the (001) Zr4InSi4 surface [Immm] was studied in r2SCAN, where its surface energy equals 0.85 J/m².